According to r2SCAN+rVV10, SmNdBr3 (C2/m) has an electron effective mass along [010] of 0.82 m_e, an effective mass mn* for electrons 13° away from the c axis of 1.9 m_e and an electron eff. mass (13° off the (100) normal) of 8.2 m_e. At the r2SCAN level, Pd(PO4)(OH) (P-1) shows an effective electron mass at 7° to the [111] direction of 1.1 m_e, an effective electron mass at 16° to the [1−10] direction of 3.3 m_e and an effective electron mass at 14° to the [11−1] direction of 6.5 m_e. According to r2SCAN+rVV10, PtK2Te2 (Immm) has an effective electron mass in the a direction of 0.25 m_e, an electron effective mass along [010] of 0.32 m_e and a me*[001] of 18 m_e. According to r2SCAN+rVV10, Ca5Se4S (Immm) has an electron effective mass along [010] of 0.39 m_e, an effective electron mass in the a direction of 0.41 m_e and a me*[001] of 0.43 m_e. According to r2SCAN, Ta2Ca4O9 (Pbcn) has a me*[001] of 3.6 m_e, an effective electron mass in the a direction of 5.3 m_e and an electron effective mass along [010] of 5.7 m_e. According to r2SCAN+rVV10, ordered Cs1.5K0.5PoO3 (P-3m1) has a conduction-band effective mass parallel to the ab plane of 1.0 m_e and a me*[001] of 3.4 m_e. According to r2SCAN+rVV10, C16H21NO2 (P21) has an electron effective mass along [010] of 1.3 m_e. According to r2SCAN, MoFr3H8 (I-42m) has a conduction-band effective mass parallel to the ab plane of 1.4 m_e and a me*[001] of 1.2 m_e.